DFT results

bare Pt(111) slab, HfCl4 adsorbed on a full inhibitor layer of acetic acid (bound by AcOH → C2H3O2* + ½ H2; 7.2 per nm²), slab cell with a surface area of 1.67 nm²
functional: r2SCAN+rVV10
closest Hf···C contact, Hf of the molecule to C of an inhibitor: 3.86 angstrom
height of the precursor Hf atom above the topmost heavy atom of the undisturbed layer: 3.8 angstrom
sum of the Bader net atomic charges over the adsorbed molecule: 0.00 e

β-ZrF$_4$(100) surface, reaction Zr* + 4 F* + 2 HCl(g) → Zr vacancy + ZrF2Cl2(g) + 2 HF(g) at a top Zr atom (originally bonded to 6 F), A = 1.54 nm² per surface cell
functional: HSE06-D3(BJ)//r2SCAN+rVV10
remark: r2SCAN+rVV10 missed its lab check on which materials etch
total reaction energy per atom removed: 3.39 eV

initially clean beta-Si$_3$N$_4$(10-10) after adsorption of 6.8 × 10¹⁴ HCl molecules/cm², reaction HCl(g) → HCl(surface, split or whole), A = 1.32 nm² per surface cell
functional: HSE06//r2SCAN+rVV10
remark: not checked against measurements; a rebuilt layer, which a real surface needn't reach
avg. reaction energy, zero to current coverage: -2.57 eV
ΔE$_r$ averaged over the coverage interval starting at 4.5 nm⁻² and ending at this coverage: -0.35 eV

SiH$_3$Cl on a free-standing MoS$_2$ monolayer, molecular adsorption, coverage 0.72 nm⁻²
functional: RPBE-D3//r2SCAN+rVV10
remark: not checked against measurements
adsorption energy (negative if bound): -0.30 eV

gas-phase dissociation GaHEt → GaEt + H
functional: CCSD(T)//ωB97X-D3(BJ)
remark: not checked against measurements
D_0: 1.62 eV

Gd- and Ta-codoped o-ZrO$_2$ (Pca2₁), Gd at 12.5% and Ta at 12.5% of the cation sublattice, zero stress, single Zr$_{24}$Gd$_4$Ta$_4$O$_{64}$ SQS, single domain, axis 1 ∥ long axis, axis 3 ∥ P (fluorite reference)
functional: r2SCAN+rVV10
remark: not checked against measurements
elastic stiffness coefficient c44 (Voigt notation): 82 GPa
elastic stiffness coefficient c55 (Voigt notation): 78 GPa
elastic stiffness coefficient c66 (Voigt notation): 117 GPa

methylated amorphous SiO2 (a model of SiOCH), with 2.8 Si-CH3 and 1.4 OH per nm², reaction O-H* + Ru(EtCp)(dmpd) → O-Ru(dmpd)* + EtCpH (Ru(EtCp)(dmpd) = (2,4-dimethylpentadienyl)(ethylcyclopentadienyl)ruthenium), 1.45 nm² cell, gas at 10 Pa
functional: transition-state theory on ωB97M-V//r2SCAN+rVV10
remark: r2SCAN+rVV10 missed its lab check on sticking probabilities; one patch of a glass that a learned potential made; the slab may have a lower form; with estimated vibrations
log10 k$_{fwd}$ (k$_{fwd}$ in s⁻¹, adsorbed reactant) at 250 °C: -7.4

InNbS$_2$ (P-6m2, #187)
functional: PBEsol
cell parameter a: 3.279 angstrom
lattice constant c: 8.633 angstrom